K₂Ti₂O₅ (C2/m) by DFT (r2SCAN) -> average volume per atom 16 Å^3/atom